Computed values

According to RPBE, triclinic Ba3Ge7S17 (#1) (compare: mixture) has a GGA-RPBE atomic volume of 32.07 Å³ per atom and an E_form (GGA-RPBE) of -0.706 eV/atom.
According to RPBE, tetragonal NaBa2CuO4 (#139) (compare: mixture) has a GGA-RPBE atomic volume of 17.06 Å³ per atom and an E_form (GGA-RPBE) of -1.654 eV/atom.